Pnma Pt2Ge3(001) on Fm-3m Al(110) / r²SCAN+rVV10 / work of separation W_sep 2.05 J/m^2 / shortest nearest-neighbor distance across the interface 2.48 angstrom / CPD 0.51 eV
junction between PbHfO3 and KNb0.75Ta0.25O3 on PbHfO3(001) / a dielectric-dependent hybrid + spin-orbit coupling / valence band discontinuity ΔEv (positive if higher in PbHfO3) 0.425 eV / computed band gap of PbHfO3 3.484 eV / computed band gap of KNb0.75Ta0.25O3 2.790 eV